At the HSEsol level, Sc3Ni2Cd (P4/mmm) shows a density of states within about 0.2 eV of the Fermi energy of 0.505 states/eV per atom, a Hill shear modulus of 53.86 GPa, a Hill Young's modulus E_H of 136.3 GPa, a single-crystal elastic constant C13 of 56.01 GPa, a single-crystal elastic constant C33 of 151.9 GPa and a single-crystal elastic constant C44 of 56.91 GPa.
At the DFT (PBEsol) level, Mn4PAs3 (Pm) (+1.2% uniaxial strain along [001]) shows a density of states within about 0.2 eV of the Fermi energy of 0.548 states/eV per atom, a DOS spin polarization near E_F of -52.62 %, a largest on-site spin moment of 1.654 Bohr magnetons, a strain energy per atom of 1.286 meV per atom and a longitudinal stress in uniaxial tension (+) or compression (−) of 2.576 GPa.
At the TM level, NbMo2Se4Te2 (P-6m2) shows a density of states within about 0.2 eV of the Fermi energy of 0.386 states/eV per atom, a DOS spin polarization near E_F of -1.32 % and a largest on-site spin moment of 0.291 Bohr magnetons.
At the HSE03 level, monoclinic ScZrFeGe2 (#12) shows a density of states within about 0.2 eV of the Fermi energy of 0.492 states/eV per atom.